Computed values

- K2N2F (space group C2/m): DFT-r2SCAN formation energy per atom -1.26 eV atom⁻¹
- K<sub>8</sub>Br<sub>4</sub>Cl<sub>3</sub> (space group C2/m): r2SCAN+rVV10 formation energy per atom -1.94 eV atom⁻¹
- A15 IrV<sub>3</sub>: PBE0 formation energy per atom -0.64 eV atom⁻¹
- BiSm<sub>2</sub>O<sub>2</sub> (space group I4/mmm): DFT-r2SCAN formation energy per atom -2.88 eV atom⁻¹
- Ru0.25Co0.75Si (space group P213), random alloy: DFT-r2SCAN formation energy per atom -0.49 eV atom⁻¹
- Sm6IrBr10 (space group P-1): r2SCAN+rVV10 formation energy per atom -1.88 eV atom⁻¹
- BiYSe (space group P4/nmm): r2SCAN+rVV10 formation energy per atom -1.41 eV atom⁻¹
- Sm$_2$MgGe$_2$ (space group P4/mbm, No. 127): DFT-r2SCAN formation energy per atom -0.88 eV atom⁻¹
- TiBr<sub>2</sub> (space group P-3m1): r2SCAN0 formation energy per atom -1.73 eV atom⁻¹ [lab value: formation enthalpy -405.85 kJ/mol (298 K)]
- PuScNSe<sub>2</sub> (space group P4/nmm): DFT-r2SCAN formation energy per atom -1.78 eV atom⁻¹
- Ag<sub>2</sub>KSbS<sub>4</sub> (space group I-42m): revTPSS formation energy per atom -0.34 eV atom⁻¹
- CoFr<sub>2</sub>Cl<sub>5</sub> (space group I4mm): r2SCAN+U+rVV10 formation energy per atom -1.51 eV atom⁻¹
- B2 MgTm: DFT-r2SCAN formation energy per atom -0.07 eV atom⁻¹
- PdRhBa<sub>4</sub> (space group C2/c): r2SCAN+rVV10 formation energy per atom -0.28 eV atom⁻¹
- Ge<sub>0.875</sub>V<sub>0.125</sub>S (space group Pnma), disordered solid solution: r2SCAN+rVV10 (remark: The cell didn't keep the structure that is given, since its layers have bonded to each other (one V-S contact between them has closed from 3.18 to 2.51 Å), so its values are those of a distorted form) formation energy per atom -0.34 eV atom⁻¹
- Ni<sub>6</sub>Na<sub>5</sub>O<sub>12</sub> (space group P1): r2SCAN+U formation energy per atom -1.29 eV atom⁻¹
- Cs2Hg2NiBr8 (space group C2/m): r2SCAN+U+rVV10 formation energy per atom -1.02 eV atom⁻¹
- Rb<sub>8</sub>I<sub>4</sub>Br<sub>3</sub> (space group C2/m): r2SCAN+rVV10 formation energy per atom -1.67 eV atom⁻¹
- double perovskite FeCoLa<sub>2</sub>O<sub>6</sub> (space group P2<sub>1</sub>/c): r2SCAN+U formation energy per atom -2.71 eV atom⁻¹
- Ga<sub>2</sub>CuY<sub>8</sub> (space group C2/m): DFT-r2SCAN formation energy per atom -0.27 eV atom⁻¹
- Ca2La3Zn3 (space group Immm): DFT-r2SCAN formation energy per atom -0.20 eV atom⁻¹
- half-Heusler MnNiSb (space group F-43m): revTPSS formation energy per atom -0.20 eV atom⁻¹
- Cs6TlTe4 (space group P63mc): r2SCAN+rVV10 formation energy per atom -1.12 eV atom⁻¹
- C<sub>5</sub>N<sub>2</sub>S<sub>3</sub>Cl<sub>3</sub> (space group P2<sub>1</sub>/c): r2SCAN+rVV10 formation energy per atom 0.13 eV atom⁻¹